Calculations on Cu2AgAl (space group Pmmn) with r2SCAN meta-GGA yield a Cu 3d PDOS at EF (states/eV/Cu atom) of 0.10, an Ag 4d PDOS at EF (states/eV/Ag atom) of 0.066 and an Al 3p PDOS at EF (states/eV/Al atom) of 0.46.

Calculations on CaLaRh4Sn2 intermetallic (space group P-6m2) with r2SCAN meta-GGA yield a Ca 3d PDOS at EF (states/eV/Ca atom) of 0.31, a La 5d PDOS at EF (states/eV/La atom) of 0.50, a La 4f PDOS at EF (states/eV/La atom) of 0.042, a Rh 4d PDOS at EF (states/eV/Rh atom) of 0.51, a Sn 5s PDOS at EF (states/eV/Sn atom) of 0.046 and a Sn 5p PDOS at EF (states/eV/Sn atom) of 0.48.

With r2SCAN meta-GGA, we obtain for Mg2CoSn2 intermetallic (space group P21/m) a Co 3d PDOS at EF (states/eV/Co atom) of 0.96, a Sn 5s PDOS at EF (states/eV/Sn atom) of 0.041 and a Sn 5p PDOS at EF (states/eV/Sn atom) of 0.38.

With r2SCAN meta-GGA, we obtain for HfAu3Al intermetallic (space group Pm-3m) a Hf 5d PDOS at EF (states/eV/Hf atom) of 1.15, an Au 5d PDOS at EF (states/eV/Au atom) of 0.12 and an Al 3p PDOS at EF (states/eV/Al atom) of 0.37.

Calculations on Zr4RhCu3 intermetallic (space group R-3m) with r2SCAN meta-GGA yield a Zr 4d PDOS at EF (states/eV/Zr atom) of 1.23, a Rh 4d PDOS at EF (states/eV/Rh atom) of 0.28 and a Cu 3d PDOS at EF (states/eV/Cu atom) of 0.21.

With r2SCAN meta-GGA, we obtain for CrFe2Rh2 intermetallic (space group C2/c) a Cr 3d PDOS at EF (states/eV/Cr atom) of 0.52, a Fe 3d PDOS at EF (states/eV/Fe atom) of 0.67 and a Rh 4d PDOS at EF (states/eV/Rh atom) of 0.39.

Calculations on CuPdOSe (space group P4/nmm) with r2SCAN meta-GGA yield a Cu 3d PDOS at EF (states/eV/Cu atom) of 0.25, a Pd 4d PDOS at EF (states/eV/Pd atom) of 0.34, an O 2p PDOS at EF (states/eV/O atom) of 0.28 and a Se 4p PDOS at EF (states/eV/Se atom) of 0.37.

Calculations on the potassium protactinium uranium telluride K2PaUTe4 (space group P2/m) with r2SCAN+rVV10 yield a Pa 6d PDOS at EF (states/eV/Pa atom) of 0.35, a Pa 5f PDOS at EF (states/eV/Pa atom) of 1.10, a U 6d PDOS at EF (states/eV/U atom) of 0.43, a U 5f PDOS at EF (states/eV/U atom) of 0.16, a Te 5s PDOS at EF (states/eV/Te atom) of 0.003 and a Te 5p PDOS at EF (states/eV/Te atom) of 0.038.